Calculated properties

According to RPBE//rev-vdW-DF2, the reaction HCOOH* → CHOH* + O* on Ru(0001) precovered with 11.8 F per nm² (1.02 nm² cell) (remark: not checked against measurements) has a reaction energy (each species adsorbed separately) of 1.82 eV.
At the r²SCAN+rVV10//rev-vdW-DF2 level, the reaction Hf(N(CH3)2)4* → Hf(CH3NCH2)(N(CH3)2)3* + H* on Si-terminated HfSi(210) (axes b < c < a) (remark: this method puts whole depositions too far uphill) shows a reaction energy (each species adsorbed separately) of -0.17 eV.
According to r²SCAN+rVV10//rev-vdW-DF2, the reaction Al(N(CH3)2)3Cl* → Al(N(CH3)2)3* + Cl* on Al/Ru-terminated RuAl(110) (remark: this method puts whole depositions too far uphill; the slab's lower magnetic state isn't used) has a reaction energy (each species adsorbed separately) of -0.34 eV.
At the HSE06-D3(BJ)//r²SCAN+rVV10 level, the etch step *ZrF2 + HCl(g) → *ZrF2-Cl + H (on 1 O) (HCl splitting its H-Cl bond) on fluorinated monoclinic ZrO2(001), with 7.5 bridging F per nm² (1.07 nm² cell) (remark: not checked against measurements) shows a reaction energy (from the separated reactants to the product) of -1.32 eV.
At the RPBE//rev-vdW-DF2 level, SiH2CH3* dissociation into CH3* and SiH2* on Pt(111) (remark: not checked against measurements) shows a reaction energy (each species adsorbed separately) of -0.34 eV.
At the HSE06-D3(BJ)//r²SCAN+rVV10 level, the reaction AsHC(CH3)3* → AsH* + H* + CH2C(CH3)2(g) (β-hydride elimination; the group's β H atom goes to a surface Ge atom that is two bonds from its site) at the two atoms of one dimer (Ge-AsHC(CH3)3 and Ge-H) on Ge(001) 2×1 surface without co-adsorbates (2.56 nm² supercell) (remark: not checked against measurements) shows a reaction energy (to the separated products) of 1.52 eV, a reaction energy (to the adsorbed products, before desorption) of 1.03 eV and a desorption energy of the gaseous product of 0.48 eV.
At the RPBE//rev-vdW-DF2 level, Ni(N,N,N',N'-tetramethylethylenediamine)Cl2* + AlI3* → Ni(N,N,N',N'-tetramethylethylenediamine)Cl* + AlClI3* on Al-terminated Ni2Al3(10-11) (tmeda: tetramethylethylenediamine) (remark: this method puts whole depositions too far uphill; an adsorbate has partly split) shows a reaction energy (each species adsorbed separately) of 0.01 eV.
According to r²SCAN+rVV10//rev-vdW-DF2, Ta(CH3O)3(NH)* + H* → Ta(CH3O)2(NH)* + CH3OH* on the N-terminated ε-TaN(10-11) surface (remark: this method puts whole depositions too far uphill) has a reaction energy (each species adsorbed separately) of 0.95 eV.
At the RPBE//rev-vdW-DF2 level, the reaction MoCp2* → Mo(Cp)* + (Cp)* on Mo/Si-terminated tetragonal MoSi2(110) (remark: this method puts whole depositions too far uphill) shows a reaction energy (each species adsorbed separately) of 0.07 eV.
At the optB88-vdW//rev-vdW-DF2 level, the reaction Hf(CH3O)(MeCp)2(CH3)* → Hf(CH3O)(MeCp)2(CH2)* + H* on Hf/N-terminated HfN(100) (remark: this method puts whole depositions too far uphill) shows a reaction energy (each species adsorbed separately) of -0.06 eV.
At the optB88-vdW//rev-vdW-DF2 level, the reaction Mo(cyclo[CCHCHCHCHCH])* → Mo* + cyclo[CCHCHCHCHCH]* on Mo(321) precovered with 7.2 C per nm² (1.11 nm² cell) (remark: this method puts whole depositions too far uphill; the surface itself rearranges; the layer rearranges into a higher form than its reference, and a lower one may exist) shows a reaction energy (each species adsorbed separately) of 0.15 eV.
At the RPBE//r²SCAN+rVV10 level, the reaction O-GaEt2* + OH → O-GaEt(OH)* + Et (ligand's substitution by a radical; following O-H* + GaEt3 → O-GaEt2* + C2H6; the grafted Ga is bonded to one O and one OH of the surface) on hydroxylated β-Ga2O3 substrate, (010) face, OH site density 5.8 nm^-2 (terminal) and 5.8 nm^-2 (bridging) (1.37 nm² supercell) (remark: not checked against measurements) shows a reaction energy (from the separated reactants to the separated products) of -2.20 eV, a reaction energy (from the separated reactants to the separated products, at the best site found) of -2.67 eV, a reaction energy (from the separated reactants to the adsorbed products, before desorption) of -2.06 eV and a desorption energy of the gaseous product of -0.14 eV.
According to r²SCAN+rVV10//rev-vdW-DF2, the reaction AlH(N(CH3)2)* → Al(N(CH3)2)* + H* on Al-terminated NiAl(100) (remark: this method puts whole depositions too far uphill) has a reaction energy (each species adsorbed separately) of -0.09 eV.
According to HSE06-D3(BJ)//r²SCAN+rVV10, the ligand transfer F* + Sn(acac)2 → acac* + SnF(acac), which hands acac to a top Sc atom (originally bonded to 5 F) on ScF3(100) at its fivefold site (1.62 nm² supercell) (remark: not checked against measurements) has a reaction energy (from the separated reactants to the adsorbed products, before desorption) of -1.82 eV and a reaction energy (from the separated reactants to the separated products, in the surface's lowest form found) of -1.16 eV.
At the rev-vdW-DF2 level, the reaction CHCCCHCHO* + O* → CHCCCHCO* + OH* on Ir(100) (remark: not checked against measurements) shows a reaction energy (each species adsorbed separately) of -0.33 eV.
At the r²SCAN+rVV10//rev-vdW-DF2 level, the PF(a) → F(a) + P(a) dissociation step on the Si-terminated Mo5Si3(110) facet (remark: not checked against measurements) shows a reaction energy (each species adsorbed separately) of -1.27 eV.
At the r²SCAN+rVV10//rev-vdW-DF2 level, SiHCl3(ads) → SiHCl2(ads) + Cl(ads) on Si-terminated Mo3Si(110), N(CH3)2-precovered at 3.7 nm⁻² (supercell area of 1.35 nm²) (remark: not checked against measurements; the layer rearranges into a higher form than its reference, and a lower one may exist; the search may have missed a lower arrangement of the layer) shows a reaction energy (each species adsorbed separately) of -0.93 eV.
At the RPBE//r²SCAN+rVV10 level, the reaction GaCl2* + H* → GaCl* + HCl(g) (elimination from an adsorbed fragment; the group's Cl leaves with the other site's H) at two bonded surface atoms (Ga-H and N-GaCl2) on GaN (10-10) surface, otherwise clean (1.32 nm² supercell) (remark: not checked against measurements; the surface rearranged as it relaxed) shows a reaction energy (to the separated products) of 0.93 eV.
At the HSE06-D3(BJ)//r²SCAN+rVV10 level, the ligand transfer F* + Al(NMe2)3 → NMe2* + AlF(NMe2)2, which hands NMe2 to the added Al atom (originally bonded to 5 F) on α-AlF3(01-12) with a single AlF3 ad-unit (1.92 nm² supercell) (remark: not checked against measurements; the product has a lower form) shows a reaction energy (from the most strongly bound state found to the separated products) of 2.85 eV.
At the r²SCAN+rVV10//rev-vdW-DF2 level, the dissociation of adsorbed CF3CO into adsorbed CF2CO and F on Rh(100) (remark: not checked against measurements) shows a reaction energy (each species adsorbed separately) of -0.13 eV.
At the rev-vdW-DF2 level, the surface reaction Al(CH3)2ClF* → Al(CH3)2F* + Cl* on aluminum-terminated D023-ZrAl3(110) (remark: this method puts whole depositions too far uphill) shows a reaction energy (each species adsorbed separately) of -0.14 eV.
According to HSE06-D3(BJ)//r²SCAN+rVV10, the etch step *OH + *OH → *O + H2O(g) (H2O forming from OH and a neighbouring OH; once the site has reacted with 2 HBr) on bare hexagonal La2O3(0001) (1.20 nm² cell) (remark: not checked against measurements; the initial surface may have a lower form; the product is barely a minimum) has a reaction energy (to the adsorbed products, before desorption) of 1.11 eV.
According to rev-vdW-DF2 on r²SCAN+rVV10 geometries, the reaction Zn-O + HBr → Zn-Br + H-O of one molecule with one Zn-O bond in InGaZnO4 glass (for one 1.92 Å bond chosen for a low-energy transition state, attacked Zn bonded to 4 O, leaving O bonded to 2 Ga and 1 Zn at 122° and 123° to that bond) (remark: the same calculation in r2SCAN+rVV10 missed its lab check on reaction energies; a learned potential made the glass; other bonds change too; the search is unsure in glasses with a metal; the molecule falls apart with no barrier; the attacked bond doesn't fully break; includes a lasting rearrangement of the glass) has a reaction energy (from the free gas and the empty glass, negative if favourable) of 0.01 eV.
According to r²SCAN+rVV10//rev-vdW-DF2, the reaction SiH3Br* → SiH2Br* + H* on Si/Ti-terminated C54-TiSi2(131) (axes a < b < c) (remark: not checked against measurements) has a reaction energy (each species adsorbed separately) of -0.28 eV.
At the r²SCAN+rVV10 level, the reaction O-InMe2* + H2O2 → O-InMe(OMe)* + H2O (oxidant's insertion; following O-H* + InMe3 → O-InMe2* + CH4; the grafted In is bonded to one O and one OH of the surface) on bixbyite In2O3(111) ALD starting surface with 3.4 bridging hydroxyls (OH) per nm² (1.78 nm² supercell) (remark: not checked against measurements; other bonds change too) shows a reaction energy (from the separated reactants to the separated products) of -2.85 eV, a reaction energy (from the separated reactants to the adsorbed products, before desorption) of -3.74 eV and a desorption energy of the gaseous product of 0.88 eV.
At the rev-vdW-DF2//r²SCAN+rVV10 level, the reaction O-H* + Ti(C5Me5)(OMe)3 → O-Ti(C5Me5)(OMe)2* + MeOH (first ligand exchange) on hydroxylated α-Al2O3(0001) surface bearing 15.3 bridging OH per nm² (cell area 1.37 nm²) (remark: not checked against measurements; other bonds change too) shows a reaction energy (from the separated reactants to the separated products) of 0.08 eV, a reaction energy (from the separated reactants to the adsorbed products, before desorption) of -0.66 eV and a desorption energy of the gaseous product of 0.74 eV.
According to optB88-vdW//rev-vdW-DF2, the reaction TiCpCl2* → TiCl2* + (Cp)* on Si-terminated TiSi(210) (axes b < c < a) (remark: this method puts whole depositions too far uphill) has a reaction energy (each species adsorbed separately) of 0.58 eV.
At the rev-vdW-DF2 on r²SCAN+rVV10 geometries level, the reaction Ge-S + H2 → Ge-H + H-S of one molecule with one Ge-S bond in amorphous GeS2 (at one 2.14 Å bond picked for a low product, with the attacked Ge bonded to 3 S, and the leaving S to 2 Ge at an angle of 104° to the bond) (remark: the same calculation in r2SCAN+rVV10 missed its lab check on reaction energies; a learned potential made the glass; the attacked bond doesn't fully break) shows a reaction energy (from the free gas and the empty glass, negative if favourable) of -0.48 eV.
At the RPBE//rev-vdW-DF2 level, the reaction Cu(P(CH3)3)(Cp)* → Cu(cyclo[CCHCHCHCH])(P(CH3)3)* + H* on Al/Cu-terminated θ-CuAl2(101) (remark: this method puts whole depositions too far uphill; a bond is so stretched that an adsorbate may be little more than its pieces) shows a reaction energy (each species adsorbed separately) of -0.18 eV.
According to RPBE//r²SCAN+rVV10, the etch step (*Si)2(*SiH)SiH + F2(g) → (*Si)(*SiH)SiHF + *SiF (F2 breaking the Si-Si back bond; doped with P; P in place of a subsurface Si, two bonds from the site) on H/Si(100)-(2×1) with H-Si-Si-H dimers (cell area 1.18 nm²) (remark: not checked against measurements; a state is metallic, and so sensitive to the k-mesh; for very heavy doping, and the dopant's effect is uncertain by about 0.1 eV) has a reaction energy (from the separated reactants to the product) of -5.93 eV.
According to ωB97M-V//r²SCAN+rVV10 with a CCSD(T) cluster correction, the reaction O-H* + O-ZrCl3* → (O)2ZrCl2* + HCl (later ligand exchange; following O-H* + ZrCl4 → O-ZrCl3* + HCl; the grafted Zr is bonded to one O and one OH of the surface) on α-cristobalite SiO2(101) with 4.9 single Si-OH groups per nm² (1.63 nm² supercell) (remark: not checked against measurements) has a reaction energy (to the separated products) of 0.72 eV, a reaction energy (to the adsorbed products, before desorption) of 0.51 eV and a desorption energy of the gaseous product of 0.20 eV.
According to optB88-vdW//rev-vdW-DF2, the reaction SiH4* → SiH3* + H* on Si-terminated TaSi2(10-12) precovered with 6.5 I per nm² (1.53 nm² cell) (remark: not checked against measurements; the surface itself rearranges; an adsorbed state may be short-lived; the layer rearranges into a higher form than its reference, and a lower one may exist; the search may have missed a lower arrangement of the layer) has a reaction energy (each species adsorbed separately) of 0.93 eV.